DFT results

formula  symmetry  case  theory  result
Tb3Cu2Ge4  C2/m  (40-1) surface  r²SCAN  work function 3.9 eV
rhombohedral As2S2Se  R-3m, #166  -  r²SCAN+D4  formation energy 0.0 eV per atom
orthorhombic O4SnZr  Cmmm, #65  Pb on the Sn site  the study of a defect (r²SCAN, against HSE06's band edges, with one trapped carrier's self-interaction removed)  defect's formation energy in mid-gap, under the growth that favours it 0.85 eV
orthorhombic Ca7CuO48Pt24  Cmmm, #65  -  r²SCAN  shear modulus 71 GPa; Young's modulus 191 GPa